{"formula": "hexagonal ErIr3B2", "sg": "No. 191", "case": "p-type conduction", "xc": "HSE06", "Seebeck coefficient S at T = 900 K and doping concentration 1e+18 cm⁻³ [μV/K]": -14, "Seebeck coefficient S at T = 900 K and doping concentration 1e+19 cm⁻³ [μV/K]": -14, "Seebeck coefficient S at T = 900 K and doping concentration 1e+20 cm⁻³ [μV/K]": -13, "Seebeck coefficient S at T = 900 K and doping concentration 1e+21 cm⁻³ [μV/K]": -13}